First-principles data

We ran SevenNet-l3i5 (machine-learned potential) on PtAuGe2 in Pnnm, No. 58 and found that its volume per atom is 18.8 Å³ per atom.